DFT results

## Pd diffusion along the Σ7(321)[-111] STGB in fcc Au
r2SCAN meta-GGA results
remark: this method missed its lab check
energy of substitutional Pd above the most favourable Pd configuration there: 0.00 eV
energy of the Pd–vacancy pair on the Au lattice sites above the Pd ground-state configuration there: 0.34 eV
energy difference between the Pd interstitial or interstitialcy and the most stable state of Pd there: 0.62 eV